DFT results

Eu2SeF2 [P-3m1]; r²SCAN; volume 21.2 Å3/atom
Cr3RbAs3 [P21/m]; HSE; theoretical band gap 0.00 eV
Au3RbCs2 [Immm]; r²SCAN; volumetric mass density 6.60 g/cm³; energy relative to competing phases 32 meV per atom; E_coh 2.38 eV atom⁻¹
IrVF6 [R-3]; r²SCAN+U; volume 12.2 Å3/atom